DFT results

ScNbO₄ (P4̄m2)
functional: DFT-r2SCAN
V/N: 10.6 Å³ per atom

Sr₂TiNbO₆ (I4/m), -2% [100] uniaxial strain
functional: DFT-PBEsol
V/N: 12.2 Å³ per atom

CdZnSSe (P3m1)
functional: Stillinger-Weber (force field)
V/N: 23.6 Å³ per atom

ilmenite MgSnO₃
functional: PET-MAD-S 1.6 (machine-learned potential)
V/N: 11.3 Å³ per atom